Calculations on a (001)-oriented surface of SnZn5Ca6 (Immm) (7.7 Å thick film) with r²SCAN+D3(BJ) yield a work function of 3.2 eV.

With DFT (PBEsol), we obtain for TaNb3Sn2O12 (P1) (remark: doubtful) an electron effective mass of 1.64 electron masses.

With DFT (LDA), we obtain for a sheet of SnTeS4 (C2/m) (2 layers thick) an ionization energy of 6.0 eV.

With optB88-vdW, we obtain for a copper-on-molybdenum substitution (Cu_Mo) in Mo2C (P-31m) (on 1 of 18 sublattice sites) (remark: doubtful: it includes the strain energy of another functional's geometry) a substitution energy of 1.3 eV.

Calculations on P substituting for Se in MgPb4S4Se (C2/m) (1 in 5) with DFT (PBEsol) yield a theoretical widest gap near the Fermi level of 0.377 eV and a theoretical gap between filled and empty levels of 0.000 eV.

Calculations on a sheet of gamma-PdCl2 (1L) with r²SCAN+rVV10 yield a cleavage energy of 0.3 J/m².

With HSE06+D3(BJ), we obtain for a sheet of VNbS5 (P21/m) (2 layers thick) a theoretical band gap of 0.0 eV.

With DFT (r2SCAN), we obtain for neutral antisite hafnium on the vanadium sublattice (Hf_V) (site 1 of 4) in W3V8Hf (P3m1) (36-atom simulation cell) a mean outward shift of the defect site's first shell of neighbours of 0.080 Å and a largest shift of a host atom of 0.082 Å.

With hybrid DFT (HSE06), we obtain for a (001) film of RbNaCdO2 (about 7 Å thick (on the ordered crystal's own axes)) a theoretical band gap of 2.6 eV.

With hybrid DFT (HSE06), we obtain for Cs2SeO3 (P-3m1) a density of 4.236 g/cm³, a mean distance to the nearest neighbour of 2.206 Å, a lattice constant a of 6.676 Å, a lattice constant c of 7.977 Å and a mean distance from Se to its 3 nearest neighbours of 1.691 Å.

With DFT (PBEsol), we obtain for a (110)-oriented surface of Sc6N5 (C2/m) (4.5 Å thick film) a surface energy of 2.2 J/m².

Calculations on the (10-10) surface of Rb2AuCl (R-3m) (8.1 Å film) with r²SCAN+D3(BJ) yield an ionization energy of 3.1 eV.

Calculations on neutral antisite silicon on the germanium sublattice (Si_Ge) (site 6 of 7) in ordered Sn0.5Ge0.4375Si0.0625 (P3m1) (48-atom simulation cell) with DFT (r2SCAN) yield a mean outward shift of the defect site's first shell of neighbours of -0.048 Å and a largest shift of a host atom of 0.049 Å.

With DFT (r2SCAN), we obtain for a neutral missing magnesium atom (v_Mg) in Mg2K2Si2O7 (P-31m) (39-atom supercell, elemental reference states) a formation energy of 10.0 eV.

With r²SCAN+SOC, we obtain for the (100) surface of YTiIr2Al (I-4m2) (6.0 Å film) a surface energy of 1.7 J/m².

With PBEsol+U, we obtain for a (010)-oriented surface of CoAgF4 (Cmmm) (3.6 Å thick film) (remark: not the ground state) an electron affinity of 6.2 eV.

Calculations on GaAgP2S6 (C2) with DFT (r2SCAN) yield a hole mass (harmonic mean over directions) of 0.892 m_e and a median energy of the optical transitions of 6.011 eV.

With MS0, we obtain for a ruthenium-on-titanium substitution (Ru_Ti) in K2NiF4-type TiSr2O4 (on 1 of 5 sublattice sites) (remark: doubtful: it includes the strain energy of another functional's geometry) a substitution energy of 6.8 eV.

Calculations on a neutral missing magnesium atom (v_Mg) (13-fold site) in GaIn2Mg6 (P-62m) (27-atom supercell, elemental reference states) with DFT (r2SCAN) (remark: doubtful) yield a formation energy of 0.8 eV.

Calculations on a (010)-oriented surface of Au4Pd3 (Immm) (9.8 Å thick film) with DFT (PBEsol) yield a work function of 5.3 eV.

With hybrid DFT (HSE06), we obtain for NiPt4Sr2Ge3 (P-4m2) a density of states within about 0.4 eV of the Fermi level of 0.494 states/eV per atom.

Calculations on a sheet of W3MoS4Te4 with DFT (r2SCAN) yield an electron affinity of 3.8 eV.

Calculations on a (11-20)-oriented surface of PdTiGe (P63mc) (6.3 Å thick film) with DFT (r2SCAN) yield a density of states within about 0.2 eV of the Fermi level of 0.866 states/eV per atom.

Calculations on TaRhO4 (P2/c) with DFT (PBEsol) yield a lowest optical phonon at the zone centre (negative if imaginary) of 102.8 cm⁻¹.

With DFT (PBEsol), we obtain for YCoAl5 (P4/mmm) a formation energy of -0.5 eV per atom.

With MACE-MPA-0 (machine-learned potential), we obtain for Ga3Fe2 (P-3m1) a volume of 15 Å³ per atom.

Calculations on a (001)-oriented surface of Zn5CuHf6 (Immm) (20.7 Å thick film) with HSE03 (remark: doubtful: it includes the strain energy of another functional's geometry) yield a surface energy of 1.9 J/m².

With DFT (r2SCAN), we obtain for Mo2Ti2CN3 (P3m1) a density of states within about 0.4 eV of the Fermi level of 0.357 states/eV per atom, a spin polarisation near the Fermi level of 2.05 % and a largest spin moment on one atom of 0.340 μB.

Calculations on Al substituting for Zn in ZnSnSi2O7 (C2/c) (1 in 4) with DFT (r2SCAN) yield a net spin moment of the cell of 1 μB and a largest spin moment on one atom of 0.216 μB.

With PET-OMAD-S (machine-learned potential), we obtain for a neutral missing tellurium atom (v_Te) (site 3 of 3) in ZnHg4Se2Te3 (Cm) (30-atom supercell, elemental reference states) a formation energy of 1.4 eV.

With DFT (PBEsol), we obtain for the (110) surface of In2PAs (Pca21) (10.3 Å film) a surface energy of 0.7 J/m².

Calculations on a neutral Ag vacancy (site 3 of 3) in Ba2Ag4SbAs3 (P-4m2) (30-atom cell, from the pure elements) with hybrid DFT (HSE06) (remark: doubtful: it includes the strain energy of another functional's geometry) yield a formation energy of 0.5 eV.